Computed values

Compound  System  Method  Remark  Bader charge of the reacting Zr at the TS [e]  Bader charge of the reacting F at the TS [e]  Bader charge of the reacting H at the TS [e]
F-terminated m-ZrO₂(1̄11) (18.0 F nm⁻²)  ligand transfer F* + Hhfac → hfac* + HF, which hands hfac to a top Zr atom (originally bonded to 5 F and 3 O), 1.33 nm² cell  r2SCAN+rVV10  the starting site has a lower form; the surface is metastable, as it has a lower form  2.79  -0.75  0.77